* La$_2$YAlO$_6$ in #148, N-for-O substitution, 16.7% N doping: GGA-PBE lattice constant a 5.859 Å, lattice constant c 13.87 Å, mean distance from the doped site to its nearest neighbour 2.029 Å, change in volume per atom 1.821 %
* Hg$_2$AsI in #160, nanosheet, N = 2 layers: PBE+D3(BJ) cleavage energy 0.3 J/m²
* α-Si$_3$N$_4$, C-for-N substitution (site 1 of 4), 1 of 16 replaced: mBJ net spin moment of the cell 1 μB, largest spin moment on one atom 0.410 μB
* (1 1 0)-oriented TaMn$_2$Al surface in #225, 4.2-Å-thick slab: SevenNet-l3i5 (machine-learned potential) surface energy 2.1 J/m²